According to rev-vdW-DF2, Mn/RuAl(110) (single adatom, bare surface) has a d$_{TS}$(ad–Ru), shortest, lowest-barrier hop of 2.34 Å, an adatom z coordinate at the saddle point of the easiest hop, with the clean surface's topmost atom at z = 0 of 2.04 Å, a Bader charge at the transition state of the lowest-barrier hop of 0.31 e and a magnitude of the adatom's Hirshfeld spin moment at the transition state of the lowest-barrier hop of 4.38 Bohr magnetons.